Formula; Symmetry; System; Theory; Modulus of rigidity [GPa]; Elastic modulus (E) [GPa]
ScTi2W; P4/mmm, no. 123; spin polarization neglected; DFT-r2SCAN; 41.7; 111
Sr3In2P4; Pnnm; -; DFT-r2SCAN; 30; 74
magnesium manganite (MgMn2O4); I4_1/amd, no. 141; -; DFT-r2SCAN; 59; 156
CsPt2Se3; R-3m, no. 166; -; DFT-r2SCAN; 15; 37
α-V2O5; Pmmn; -; r2SCAN+U; 35; 88
strontium magnesium tantalate (Sr3MgTa2O9); P-3m1, no. 164; -; r2SCAN+rVV10; 98; 243
NbMnPd6; P4/mmm, no. 123; -; DFT-r2SCAN; 83; 215
Ca2PF; Pmmn, no. 59; -; DFT-r2SCAN; 35; 87
wurtzite-stannite Cu2MgSiS4; -; -; r2SCAN+U; 31; 81
Sc4As3S; Pm-3m, no. 221; -; DFT-r2SCAN; 67; 162
Li5Cu2Fe5O12; C2, no. 5; -; r2SCAN+U+rVV10; 80; 202
Ba2YCu2CoO7; Ima2; -; DFT-r2SCAN; 52; 133